According to r2SCAN+SOC, the (10-10) surface of CaCd2 (space group P63/mmc) (10.3 Å film) has a surface energy γ of 0.75 J/m^2.
According to hybrid DFT (HSE06), the point defect Cd<sub>Al</sub> in NbRuAl<sub>2</sub> (space group P4/mmm) (12.5% Cd) has a DOS within ~0.4 eV of E<sub>F</sub> of 0.324 states/eV per atom.
At the DFT (r2SCAN) level, RhNi<sub>4</sub> (space group I4/mmm) shows a length of lattice vector a of 2.548 Å, a lattice constant c of 17.47 Å, a density of 9.888 g/cm^3, a mean nearest-neighbor separation of 2.477 Å and a shortest nearest-neighbor distance of 2.451 Å.
At the RS-DDH level, the point defect P<sub>N</sub> (site 2 of 5) in AlN (space group R3m) (1 in 35) shows a calculated width of the largest electronic gap close to E<sub>F</sub> of 4.939 eV and a calculated E<sub>gap</sub> (HOMO-LUMO) of 4.939 eV. Experiment gives AlN (phase not stated) a band gap of 6.0 eV (gate dielectric).
According to DFT (LDA), the point defect N<sub>O</sub> (site 1 of 3) in Sr<sub>3</sub>V<sub>2</sub>O<sub>5</sub>H<sub>2</sub> (space group Immm) (20% N) (remark: not the ground state) has a DOS within ~0.4 eV of E<sub>F</sub> of 0.298 states/eV per atom, a spin polarization ratio near the Fermi energy of 28.17 %, a total spin moment per cell of 2.494 Bohr magnetons and a maximum spin magnetic moment on a single atom of 1.139 Bohr magnetons.
According to DFT (r2SCAN), the point defect Mg<sub>Li</sub> in LiCl<sub>2</sub> (space group P-1) (1 in 8) has a calculated width of the largest electronic gap close to E<sub>F</sub> of 2.280 eV and a calculated E<sub>gap</sub> (HOMO-LUMO) of 1.333 eV.
According to hybrid DFT (HSE06), a (100) slab of PdAgF<sub>4</sub> (about 11 Å thick ({110} on the underlying tetragonal axes), with Cl for the outermost F) has a WF of 6.23 eV.
According to B3LYP, the point defect As<sub>Zn</sub><sup>×</sup> in FrZnAs (space group P6<sub>3</sub>/mmc) (24-atom cell) (remark: doubtful: the moment doesn't fit the electron count, so bands are partly filled on this k-mesh) has a calculated E<sub>gap</sub> (HOMO-LUMO) of 0.000 eV, a total spin moment per cell of 0.502 Bohr magnetons and a maximum spin magnetic moment on a single atom of 0.062 Bohr magnetons.
At the DFT (r2SCAN) level, a (100)-oriented MoSn<sub>5</sub> surface (space group I4/mcm) (7.1 Å film) shows a WF of 4.35 eV.
According to DFT-PBEsol, Sr<sub>2</sub>CuSb (space group I4/mmm) has a K<sub>0</sub> of 38 GPa.
According to r2SCAN+SOC, a (100)-oriented CaY<sub>2</sub>As<sub>2</sub> surface (space group P4/mbm) (11.6 Å film) (remark: doubtful: it includes the strain energy of another functional's geometry) has a surface energy γ of 1.40 J/m^2.
According to DFT-PBEsol, the point defect V<sub>Ca</sub><sup>×</sup> in Ca<sub>2</sub>LaGa<sub>6</sub> (space group P-31m) (54-atom cell, from the pure elements) has an E<sub>f</sub> of 3.26 eV.
According to TM, EuAgCuGe<sub>2</sub> (space group F222) has a DOS within ~0.4 eV of E<sub>F</sub> of 1.598 states/eV per atom, a spin polarization ratio near the Fermi energy of 81.77 % and a maximum spin magnetic moment on a single atom of 6.367 Bohr magnetons.
According to HISS, Cl substituting for S in LaCu2Bi2S2O4 (space group C2/m) (1 in 8) has a DOS within ~0.4 eV of E<sub>F</sub> of 0.191 states/eV per atom.
According to DFT-PBEsol, the (11-20) surface of YPdAs (space group P63mc) (8.6 Å film) has an E<sub>vac</sub> − E<sub>CBM</sub> of 3.72 eV.
According to DFT-PBEsol, IrRhSn (space group Pnma) has a volume per atom of 15.7 A^3/atom.